Simulation summary

At the HSE level, Cs4SrCaMg2Bi4 (Ama2, #40) (remark: doubtful: it includes the strain energy of another functional's geometry) shows an energy relative to the I-42m order of 1.012 meV/atom.